DFT results

(2×1)-reconstructed Ge(100) surface with each dimer atom capped by one H, Sn atom (in C6H18N3Sn; bonded to 3 N, and to Ge of the surface) of the adsorbed product of the step Ge-H* + Sn(NMe2)4 → Ge-Sn(NMe2)3* + HNMe2, coverage 0.78 per nm² / HSE06 ΔSCF on r²SCAN+rVV10 geometries (remark: its lab check passed, but had no case like this; its calibration, in a metal, may not carry over; the product may have lower forms) / Sn 3d5/2 core ionization energy (relative to the vacuum level of the surface with no adsorbate, calibrated using one experimental peak): 490.17 eV